Calculated properties

Q: What does rev-vdW-DF2 give for the band of the torsion of OH bonded to Al (6 modes per cell) on AlN(10-10), with one OH on each top Al and one H on each top N (0.9 nm² cell) (remark: less sure, as it couples to atoms that were held)?
A: The intensity-weighted band centre (harmonic) is 506 cm-1.

Q: What does PBEsol at r2SCAN's lattice give for a defect pair of a P dopant on a Si site and a H interstitial defect in quartz (silica) [#154] (charge 0, C1 symmetry, local vibrational mode: the highest of 6, mainly a stretch of P-H)?
A: The harmonic vibrational wavenumber is 2363 cm-1.

Task: estimate the rev-vdW-DF2 result for the band of the Si-Si stretch of SiH2 bonded to Cl and Si (mixed with the motion of the slab's own bonds; one mode per cell) at the reacting site after the step SiH2Cl2(g) → SiH2Cl* + Cl* (at an adatom and the nearest rest atom (bare Si and bare Si)) on clean Si(111)-2×2 with adatoms (1.5 nm² cell) (remark: the product may have lower forms).
Answer: ω_harm 431 cm-1

Task: estimate the r²SCAN result for a defect pair of a C dopant on an O site and a Mg dopant on a Hf site in monoclinic hafnia (charge +2, at a 3-fold site of O, C1 symmetry, local vibrational mode: the 2nd highest of 3, mainly a stretch of O-C) (remark: its lab check passed, but had no case like this).
Answer: harmonic vibrational wavenumber 1113 cm-1, harmonic vibrational wavenumber after ¹²C → ¹³C isotopic substitution of the defect's C 1087 cm-1 and ¹⁸O-labelled mode wavenumber in the harmonic approximation (label replacing one ¹⁶O at 1.33 Å from the C of the defect) 1093 cm-1

Q: What does r2SCAN+rVV10 give for the band of the N-C stretch of CH2 bonded to C and N (mixed with the N-C stretch of CH3 bonded to N; rock of CH3 bonded to C; 2 modes per cell) at the reacting site after the step N-H* + Hf(NEtMe)4 → N-Hf(NEtMe)3* + HNEtMe on β-Si3N4(0001) with 6.0 NH2/nm² and 6.0 NH/nm² (1.5 nm² supercell) (remark: such values missed their lab check in r2SCAN+rVV10; the product may have lower forms)?
A: The intensity-weighted band centre (harmonic) is 1155 cm-1.

Q: What does GGA-PBEsol give for the band of the bend of GeH bonded to Ge and two Si (4 modes per cell) on Si0.5Ge0.5(100), with OH on each dimer's Si and H on its Ge, on alternate sides of the row (1.2 nm² supercell) (remark: one random arrangement of the alloy)?
A: The intensity-weighted band centre (harmonic) is 537 cm-1.

Task: estimate the RPBE at r2SCAN's lattice result for Si on the C site in 4H-silicon carbide (4H polytype, charge 0, C3v symmetry, local vibrational mode: the highest of 2, mainly a stretch of Si-Si, in a phonon gap) (remark: its lab check passed, but had no case like this).
Answer: harmonic vibrational wavenumber 667 cm-1

Task: estimate the ωB97X-D3(BJ) result for gaseous MoOClI⁻ (doublet, anion of: chloroiodooxomolybdenum).
Answer: harmonic vibrational frequency of mode 1 of 6 (ascending order) 72 cm-1, harmonic vibrational frequency of mode 2 of 6 (ascending order) 124 cm-1, harmonic vibrational frequency of mode 3 of 6 (ascending order) 162 cm-1, harmonic vibrational frequency of mode 4 of 6 (ascending order) 229 cm-1, harmonic vibrational frequency of mode 5 of 6 (ascending order) 360 cm-1 and harmonic vibrational frequency of mode 6 of 6 (ascending order) 1067 cm-1

Q: What does ωB97X-D3(BJ) give for gaseous Mo(O)H2 (name: dihydridooxomolybdenum)?
A: The harmonic vibrational frequency of mode 1 of 6 (ascending order) is 208 cm-1, the harmonic vibrational frequency of mode 2 of 6 (ascending order) is 548 cm-1, the harmonic vibrational frequency of mode 3 of 6 (ascending order) is 755 cm-1, the harmonic vibrational frequency of mode 4 of 6 (ascending order) is 1110 cm-1, the harmonic vibrational frequency of mode 5 of 6 (ascending order) is 1826 cm-1 and the harmonic vibrational frequency of mode 6 of 6 (ascending order) is 1848 cm-1.

Q: What does HSE06 at r2SCAN's lattice give for a defect pair of a N dopant on an O site and a N dopant on an O site in monoclinic zirconium dioxide (charge +3, at a 3-fold site of O, C1 symmetry, local vibrational mode: the only one, mainly a stretch of N-N) (remark: its lab check passed, but had no case like this)?
A: The harmonic vibrational wavenumber is 1995 cm-1.

Q: What does RPBE give for a defect pair of a substitutional B dopant and a H interstitial defect in diamond-cubic germanium (at the measured lattice, charge 0, C3v symmetry, local vibrational mode: the highest of 4, mainly a stretch of B-H) (remark: rough, as the stretch pulls hard on its neighbours)?
A: The harmonic frequency calculated in the 64-atom host supercell with one k-point is 1966 cm-1.

Q: What does rev-vdW-DF2 give for the band of the bend of OH bonded to two Al and Mo (the 2nd highest in wavenumber of 4 such; one mode per cell) at the reacting site after the step O-H* + MoOCl4 → O-MoOCl3* + HCl on hydroxylated α-Al2O3(0001) (15.3 bridging OH/nm²) (1.4 nm² supercell) (remark: such values missed their lab check in r2SCAN+rVV10; the product may have lower forms)?
A: The ω_harm is 1050 cm-1.

Q: What does PBEsol at r2SCAN's lattice give for a Si dopant on a Ga site in IGZO (InGaZnO4) [#10] (Ga and Zn ordered in rows, charge +1, Cs symmetry, local vibrational mode: the highest of 4, mainly a stretch of O-Si) (remark: its lab check passed, but had no case like this)?
A: The harmonic vibrational wavenumber is 860 cm-1.

Task: estimate the ωB97X-D3(BJ) result for gaseous SiBr2I (name: dibromoiodosilyl radical).
Answer: harmonic vibrational frequency of mode 1 of 6 (ascending order) 86 cm-1, harmonic vibrational frequency of mode 2 of 6 (ascending order) 94 cm-1, harmonic vibrational frequency of mode 3 of 6 (ascending order) 147 cm-1, harmonic vibrational frequency of mode 4 of 6 (ascending order) 331 cm-1, harmonic vibrational frequency of mode 5 of 6 (ascending order) 461 cm-1 and harmonic vibrational frequency of mode 6 of 6 (ascending order) 484 cm-1

Task: estimate the ωB97X-D3(BJ) result for gaseous SbF3 (name: antimony trifluoride).
Answer: harmonic vibrational frequency of mode 1 of 6 (ascending order) 200 cm-1, harmonic vibrational frequency of mode 2 of 6 (ascending order) 204 cm-1, harmonic vibrational frequency of mode 3 of 6 (ascending order) 249 cm-1, harmonic vibrational frequency of mode 4 of 6 (ascending order) 646 cm-1, harmonic vibrational frequency of mode 5 of 6 (ascending order) 647 cm-1 and harmonic vibrational frequency of mode 6 of 6 (ascending order) 676 cm-1

Task: estimate the r2SCAN+rVV10 result for the band of the O-H stretch of OH bonded to three In (3 modes per cell) on hydroxylated bixbyite In2O3(111), with 3.4 bridging OH per nm² (1.8 nm² cell) (remark: such values missed their lab check in r2SCAN+rVV10).
Answer: intensity-weighted band centre (harmonic) 3783 cm-1, anharmonic frequency (Morse estimate) 3597 cm-1 and harmonic freq. (deuterated, H → D) 2755 cm-1